First-principles data

Mg4SbSn [No. 123] by HSE06 hybrid DFT (remark: doubtful) -> density of states N(E) averaged over approximately E_F ± 0.4 eV 0.348 states/eV per atom